First-principles data

We ran HSE06-D3(BJ)//r2SCAN+rVV10 on the reaction O-Hf(NMe2)3* + H2O → O-Hf(NMe2)2(OH)* + HNMe2 (co-reactant's ligand exchange; following O-H* + Hf(NMe2)4 → O-Hf(NMe2)3* + HNMe2; the grafted Hf is bonded to two O and one OH of the surface) on hydroxylated ZrO2 (monoclinic) (001), 7.5 bridging OH/nm^2 (periodic surface cell, 1.07 nm²) (remark: r2SCAN+rVV10 missed its lab check on barriers; the path ends above the lowest product, and the step's own rise may be far lower) and found that its overall activation energy, largest rise from any state to a later one, with desorption included is 1.08 eV.
We ran rev-vdW-DF2 on inward diffusion of O at the Si-terminated Mo3Si(110) surface (the most weakly bound atom of an adsorbed layer of 10.3 O atoms/nm² (7 per cell), with the others left on the surface, from its most stable site on the surface to that up to 2.15 Å deep) (remark: not checked against measurements) and found that its overall electronic energy barrier (w/o ZPVE) is 2.03 eV, its ZPE correction to the activation energy is -0.01 eV and its frequency prefactor evaluated at 300 °C is 6e+12 s⁻¹.
We ran RPBE on rescaled rev-vdW-DF2 geometries on inward diffusion of F at the Rh(100) surface (1.7 F atoms/nm², from its most stable site on the surface to that 2.15 to 4.3 Å deep) (remark: not checked against measurements; the saddle leads to a state with a displaced host atom) and found that its overall electronic energy barrier (w/o ZPVE) is 5.29 eV.
When outward N diffusion at the Si/Ti-terminated (131) facet of C54-TiSi2 (axes a < b < c, the most weakly bound atom of an adsorbed layer of 5.4 N atoms/nm² (4 per cell), with the others left on the surface, from its most stable site 2.15 to 4.3 Å deep to that up to 2.15 Å deep) is calculated with rev-vdW-DF2 (remark: not checked against measurements), the overall electronic energy barrier (w/o ZPVE) is 1.27 eV, the ZPE correction to the activation energy is -0.03 eV and the frequency prefactor evaluated at 300 °C is 8.6e+12 s⁻¹.
When inward hopping of Cl at the Mo (111) facet (1.9 Cl per nm², inward diffusion, most stable site on the surface to most stable site at 2.15–4.3 Å depth) is calculated with RPBE on rescaled rev-vdW-DF2 geometries (remark: not checked against measurements; the saddle leads to a state with a displaced host atom), the overall electronic energy barrier (w/o ZPVE) is 8.59 eV.
When inward migration of B at the ZrSi2(021) surface with Si termination (axes c < a < b, 1.6 B atoms/nm², from its most stable site up to 2.58 Å deep to that 2.58 to 5.16 Å deep) is calculated with BEEF-vdW on rescaled rev-vdW-DF2 geometries (remark: not checked against measurements; metastable, as a structure with a displaced host atom lies lower; the saddle leads to a state with a displaced host atom), the overall electronic energy barrier (w/o ZPVE) is 1.32 eV.
When the etch step *Hf + *OH + HF(g) + NH3(g) → *Hf-F + H2O(g) + NH3(g) (HF turning OH into H2O, with NH3 as the proton's relay) on amorphous HfO2 (6.7 OH/nm²) (1.19 nm^2 surface supercell) is calculated with r2SCAN+rVV10 (remark: not checked against measurements; a better way to the gas may need less; a higher saddle may lie on the way; one patch of a glass that a learned potential made; the saddle covers only a later part of the step), the overall energy barrier, desorption included (largest energy rise from any state to any later state) is 2.05 eV.
We ran RPBE on rescaled rev-vdW-DF2 geometries on outward diffusion of O at the Ti(0001) surface (1.9 O atoms/nm², from its most stable site 2.15 to 4.3 Å deep to that up to 2.15 Å deep) (remark: the same calculation in rev-vdW-DF2 missed its lab check; magnetic, but relaxed without spin; a lower route may have been missed) and found that its overall electronic energy barrier (w/o ZPVE) is 2.13 eV.